DFT results

Formula  Case  Theory  Remark  Result
fluorinated monoclinic HfO2(001), with 7.6 bridging F per nm²  C atom (bonded to 3 H and C; one of 2 alike) of intact adsorbed iPrOH, coverage 0.95 per nm²  r²SCAN ΔSCF on r²SCAN+rVV10 geometries  its lab check passed, but had no case like this; one of several forms of this termination; the surface is metastable, as it has a lower form  core-level C 1s binding energy (from the vacuum level of the adsorbate-free surface, calibrated to one measured line) 290.55 eV
bare, unpassivated (101) surface of the anatase polymorph of TiO<sub>2</sub>  C atom (in C3H7O; bonded to 3 H and C; one of 2 alike) of the adsorbed product of the step Ti(OiPr)4 → Ti(OiPr)3* + OiPr*, coverage 0.86 × 10¹⁴ cm⁻²  PBEsol ΔSCF on r²SCAN+rVV10 geometries  its lab check passed, but had no case like this; the product may have lower forms  core-level C 1s binding energy (from the vacuum level of the adsorbate-free surface, calibrated to one measured line) 290.17 eV
hydroxyl-covered (0001) face of alpha-Al<sub>2</sub>O<sub>3</sub> bearing 15.3 bridged OH groups per square nanometre  C atom (in a molecule with no bond to the surface; bonded to 3 H and Hf) of intact adsorbed Hf(MeCp)2Me(OMe), coverage 0.73 × 10¹⁴ cm⁻²  HSE06 ΔSCF on r²SCAN+rVV10 geometries  its lab check passed, but had no case like this  core-level C 1s binding energy (from the vacuum level of the adsorbate-free surface, calibrated to one measured line) 287.66 eV
clean NiSi(010) (Pnma setting, b the shortest axis)  C atom (in C4H9S; bonded to 2 H, C and S) of reacted BuSH (split into C4H9S (on Si) and H (on Si)), coverage 0.89 × 10¹⁴ cm⁻²  RPBE ΔSCF on r²SCAN+rVV10 geometries  its lab check passed, but had no case like this; the thin slab distorts; the surface is metastable, as it has a lower form; other products may be lower  core-level C 1s binding energy (from the Fermi level, calibrated to one measured line) 284.84 eV